[CCSD(T)//ωB97X-D3(BJ)] gas-phase dissociative electron attachment e⁻ + 4-MeOC6H4NH2 → C6H6NO⁻ (SMILES Nc1ccc([O])cc1) + CH3, parent molecule: 4-methoxyaniline (remark: not checked against measurements): thermodynamic threshold (T = 0 K) = 0.65 eV
[PBE0-D3(BJ)//ωB97X-D3(BJ)] the gas-phase dissociative ionization e⁻ + NbCl4(OtBu) → NbCl4⁺ + OtBu + 2 e⁻ (remark: not checked against measurements): thermodynamic threshold (T = 0 K) = 11.11 eV
[PBE0-D3(BJ)//ωB97X-D3(BJ)] GeCl3(hfac) + e⁻ → GeCl3 + hfac⁻ (gas-phase DEA), hfac: hexafluoroacetylacetonato (remark: not checked against measurements): thermodynamic threshold (T = 0 K) = -1.19 eV
[B2GP-PLYP-D3(BJ)//ωB97X-D3(BJ)] the gas-phase ion-pair formation e⁻ + SiH3(NMe2) → SiH3⁻ + NMe2⁺ (rearranged) + e⁻ (remark: not checked against measurements): thermodynamic threshold (T = 0 K) = 8.28 eV
[PBE0-D3(BJ)//ωB97X-D3(BJ)] gas-phase dissociative ionization e⁻ + Cr(CO)5(SMe2) → Cr(CO)5 + Me2S⁺ + 2 e⁻ (remark: not checked against measurements): thermodynamic threshold (T = 0 K) = 9.91 eV
[B2GP-PLYP-D3(BJ)//ωB97X-D3(BJ)] GaCl2(hfac) + e⁻ → GaCl2 + hfac⁻ (gas-phase DEA), hfac: hexafluoroacetylacetonato (remark: not checked against measurements): thermodynamic threshold (T = 0 K) = 0.48 eV
[CCSD(T)//ωB97X-D3(BJ)] the gas-phase dissociative electron attachment e⁻ + Al(MeCp)Me2 → Al(MeCp)Me⁻ (rearranged) + CH3 (remark: not checked against measurements): thermodynamic threshold (T = 0 K) = 2.18 eV
[B2GP-PLYP-D3(BJ)//ωB97X-D3(BJ)] gas-phase ion-pair formation e⁻ + CoCp(CO)(py) → CoCp(CO)⁻ + pyridine⁺ + e⁻, py: pyridine (remark: not checked against measurements; a ground state's spin is unsure; spin-contaminated): thermodynamic threshold (T = 0 K) = 8.73 eV
[ωB97M-V//ωB97X-D3(BJ)] gas-phase ion-pair formation e⁻ + BCpMe2 → BCpMe⁺ + CH3⁻ + e⁻ (remark: not checked against measurements): thermodynamic threshold (T = 0 K) = 8.43 eV
[CCSD(T)//ωB97X-D3(BJ)] reaction WOCl4(AsH3)(g) + e⁻ → WOCl4(g) + AsH3⁺(g) + 2e⁻ (remark: not checked against measurements; some of this molecule's thresholds have a large triples correction): thermodynamic threshold (T = 0 K) = 10.02 eV
[r2SCAN-D4//ωB97X-D3(BJ)] gas-phase dissociative electron attachment e⁻ + NbF4(OtBu) → NbF4 + OtBu⁻ (remark: not checked against measurements): thermodynamic threshold (T = 0 K) = 2.43 eV
[ωB97M-V//ωB97X-D3(BJ)] gas-phase dissociative electron attachment e⁻ + Hf(NHtBu)(OMe)3 → Hf(NHtBu)(OMe)2 + OCH3⁻ (remark: not checked against measurements): thermodynamic threshold (T = 0 K) = 3.67 eV
[ωB97M-V//ωB97X-D3(BJ)] gas-phase dissociative ionization e⁻ + BMe3(SMe2) → BMe3⁺ + Me2S + 2 e⁻ (remark: not checked against measurements): thermodynamic threshold (T = 0 K) = 10.06 eV
[PBE0-D3(BJ)//ωB97X-D3(BJ)] gas-phase dissociative electron attachment e⁻ + CrO2(OH)(OtBu) → CrO2(OH) + OtBu⁻ (remark: not checked against measurements; the double hybrid and the other functionals disagree): thermodynamic threshold (T = 0 K) = 1.35 eV
[r2SCAN-D4//ωB97X-D3(BJ)] gas-phase dissociative ionization e⁻ + B(NH2)(NHtBu)2 → B(NH2)(NHtBu)⁺ + NHtBu + 2 e⁻ (remark: not checked against measurements): thermodynamic threshold (T = 0 K) = 9.95 eV
[B2GP-PLYP-D3(BJ)//ωB97X-D3(BJ)] gas-phase dissociative ionization e⁻ + Pd(NH2)(hfac) → Pd(hfac)⁺ + NH2 + 2 e⁻, hfac: hexafluoroacetylacetonato (remark: not checked against measurements): thermodynamic threshold (T = 0 K) = 10.91 eV
[ωB97M-V//ωB97X-D3(BJ)] gas-phase dissociative ionization e⁻ + Ru(CO)(tBu-dad) → Ru(tBu-dad) + CO⁺ + 2 e⁻, tBu-dad: 1,4-di-tert-butyl-1,4-diazabutadiene (remark: not checked against measurements; a ground state's spin is unsure): thermodynamic threshold (T = 0 K) = 16.26 eV
[PBE0-D3(BJ)//ωB97X-D3(BJ)] gas-phase dissociative electron attachment e⁻ + La(OH)(OiPr)2 → La(OiPr)2⁻ + OH (remark: not checked against measurements): thermodynamic threshold (T = 0 K) = 4.35 eV
[PBE0-D3(BJ)//ωB97X-D3(BJ)] gas-phase dissociative ionization e⁻ + CoCp(CO)(CNMe) → CoCp(CO)⁺ + CNMe + 2 e⁻, CNMe: methyl isocyanide (remark: not checked against measurements; the double hybrid and the other functionals disagree; a ground state's spin is unsure): thermodynamic threshold (T = 0 K) = 8.62 eV
[B2GP-PLYP-D3(BJ)//ωB97X-D3(BJ)] the gas-phase ion-pair formation e⁻ + Zr(NMe2)3(SMe) → Zr(NMe2)3⁺ + SMe⁻ + e⁻ (remark: not checked against measurements): thermodynamic threshold (T = 0 K) = 7.29 eV
[B2GP-PLYP-D3(BJ)//ωB97X-D3(BJ)] gas-phase ion-pair formation e⁻ + YEt2(NH2) → YEt(NH2)⁺ (rearranged) + C2H5⁻ + e⁻ (remark: not checked against measurements): thermodynamic threshold (T = 0 K) = 8.29 eV
[PBE0-D3(BJ)//ωB97X-D3(BJ)] gas-phase dissociative ionization e⁻ + TiCl2(NMe2)2 → TiCl2(NMe2) + NMe2⁺ (rearranged) + 2 e⁻ (remark: not checked against measurements): thermodynamic threshold (T = 0 K) = 8.92 eV
[PBE0-D3(BJ)//ωB97X-D3(BJ)] gas-phase dissociative electron attachment e⁻ + Co(CO)(NO)(PMe3) → Co(CO)(PMe3) + NO⁻ (remark: not checked against measurements): thermodynamic threshold (T = 0 K) = 1.82 eV
[CCSD(T)//ωB97X-D3(BJ)] gas-phase dissociative ionization e⁻ + Mg(EtCp)(NH2) → Mg(EtCp) + NH2⁺ + 2 e⁻ (remark: not checked against measurements): thermodynamic threshold (T = 0 K) = 14.73 eV